DFT results

- amorphous SiO₂ with 4.1 OH/nm², reaction O-H* + O-BCl2* → (O)2BCl* + HCl (later ligand exchange; following O-H* + BCl3 → O-BCl2* + HCl; the grafted B is bonded to one O and one OH of the surface), 1.45 nm² cell: ωB97M-V//r²SCAN+rVV10 with a CCSD(T) cluster correction (remark: r2SCAN+rVV10 missed its lab check on barriers; one patch of a glass that a learned potential made) activation barrier 0.67 eV, reverse barrier from the adsorbed products 1.03 eV
- Si(100)(2×1) with two H atoms per dimer (one on each Si), etch step (*Si)SiBr3 → *SiBr + SiBr2(g) (SiBr2 leaving; once the site has reacted with 2 HBr), 1.18 nm² cell: HSE06-D3(BJ)//r²SCAN+rVV10 with a ωB97M-V cluster correction (remark: r2SCAN+rVV10 missed its lab check on barriers; the saddle may be that of another motion) energy barrier 1.25 eV, maximum energy increase from any state to any later state along the reaction path, counting desorption 1.68 eV